r2SCAN+rVV10 run on InGaS3 (No. 169), indium-site tin, 1/6 substitution finished: energy of substitution = 1.45 eV